Compound	Space group	Case	Functional	Remark	Result
UV2O6	P-31m	Nb substituting for V, 16.7% Nb	DFT-r2SCAN	doubtful	density of states within about 0.4 eV of the Fermi level 0.262 states/eV per atom; spin polarisation near the Fermi level 99.65 %
triclinic Ge3Si5C6	P1, No. 1	B substitutional on C (B_{C}) (site 6 of 6), 1 in 12	DFT-r2SCAN	-	density of states within about 0.4 eV of the Fermi level 0.025 states/eV per atom
hexagonal scandium sulfide Sc2S	P63mc, No. 186	Se substitutional on S (Se_{S}), 1 in 8	DFT-PBEsol	-	density of states within about 0.4 eV of the Fermi level 0.939 states/eV per atom
Cr3W4CN6	P3m1	-	DFT-r2SCAN	-	density of states within about 0.4 eV of the Fermi level 0.654 states/eV per atom; shear modulus (Hill average) 203.9 GPa; Young's modulus (Hill average) 517.9 GPa; elastic constant C11 682.6 GPa; elastic constant C12 184.7 GPa; elastic constant C13 206.8 GPa
Pt2Cu3	Pm	neutral Cu-on-Pt antisite (site 1 of 4), 30-atom cell	DFT-HSE06	-	density of states within about 0.4 eV of the Fermi level 0.326 states/eV per atom
tetragonal intermetallic V4Ni5	I4/mmm, No. 139	Zn substitutional on Ni (Zn_{Ni}) (next to 8 Ni and 4 V), 1 in 15	DFT-r2SCAN	-	density of states within about 0.4 eV of the Fermi level 1.089 states/eV per atom
hexagonal calcium platinum arsenide CaPtAs	P-6m2, No. 187	-	sX-LDA	doubtful	density of states within about 0.4 eV of the Fermi level 0.307 states/eV per atom
tetragonal tricobalt tetraselenide	I41/amd, No. 141	P substitutional on Se (P_{Se}), 1 in 16	DFT-PBEsol	-	density of states within about 0.4 eV of the Fermi level 0.666 states/eV per atom
monoclinic niobium tungsten carbide Nb4W2C5	C2, No. 5	vanadium substitutional on W, 16.7% V	r2SCAN+SOC	-	density of states within about 0.4 eV of the Fermi level 0.390 states/eV per atom
BaRu4Sb12	Im-3	Ni substituting for Ru, 1 in 8	DFT-PBEsol	-	density of states within about 0.4 eV of the Fermi level 0.450 states/eV per atom
NbMo2SSe5	-	two-dimensional (2D) nanosheet	DFT-r2SCAN	-	density of states within about 0.4 eV of the Fermi level 0.344 states/eV per atom
cubic magnesium vanadium oxide Mg2VO4	Fd-3m, No. 227	Pt substitutional on Mg (Pt_{Mg}), 1 in 8	DFT-PBEsol	-	density of states within about 0.4 eV of the Fermi level 0.367 states/eV per atom; spin polarisation near the Fermi level 69.69 %
L12 MnPt3	Pm-3m	Mg substituting for Pt, 1 in 24	DFT-PBEsol	-	density of states within about 0.4 eV of the Fermi level 0.798 states/eV per atom; spin polarisation near the Fermi level 41.02 %; net spin moment of the cell 33.11 μB; largest spin moment on one atom 3.761 μB
Ti7VC2N6	P1	neutral Ti vacancy (site 7 of 7), 32-atom cell	SOGGA	-	density of states within about 0.4 eV of the Fermi level 0.377 states/eV per atom
tetragonal intermetallic MgPtPd2	P4/mmm, No. 123	Au substitutional on Pd (Au_{Pd}), 1 in 16	HLE17	-	density of states within about 0.4 eV of the Fermi level 0.627 states/eV per atom
Ti3AlC	R-3m	-	mTASK	-	density of states within about 0.4 eV of the Fermi level 0.579 states/eV per atom
monoclinic hafnium zirconium titanium nitride Hf2Zr4TiN7	Cm, No. 8	-	DFT-r2SCAN	-	density of states within about 0.4 eV of the Fermi level 0.334 states/eV per atom
tetragonal Pt2Co2SiGe	P4mm, No. 99	-	DFT-r2SCAN	-	density of states within about 0.4 eV of the Fermi level 0.553 states/eV per atom; spin polarisation near the Fermi level -67.24 %; largest spin moment on one atom 1.011 μB
monoclinic Si8Ge5Sn3	Cm, No. 8	Ga substitutional on Si (Ga_{Si}) (site 7 of 8), 1 in 16	DFT-PBEsol	doubtful: it relaxed to a cell whose proportions differ from the given one's by over 8%	density of states within about 0.4 eV of the Fermi level 0.100 states/eV per atom
BaAu2GaSi	Cmme	Ni substituting for Au (4-fold site), 1 in 12	DFT-r2SCAN	-	density of states within about 0.4 eV of the Fermi level 0.489 states/eV per atom
Sc6Cu5Zn	Cmmm	-	DFT-HSE06	-	density of states within about 0.4 eV of the Fermi level 0.537 states/eV per atom
trigonal dizirconium carbide	P-3m1, No. 164	-	DFT-PBEsol	-	density of states within about 0.4 eV of the Fermi level 0.831 states/eV per atom
tetragonal intermetallic IrRh6Pd	P4/mmm, No. 123	Cu substitutional on Pd (Cu_{Pd}), 1 in 4	DFT-r2SCAN	-	density of states within about 0.4 eV of the Fermi level 1.239 states/eV per atom
hexagonal intermetallic Mg6In2Ga	P-62m, No. 189	-	DFT (LDA)	doubtful	density of states within about 0.4 eV of the Fermi level 0.327 states/eV per atom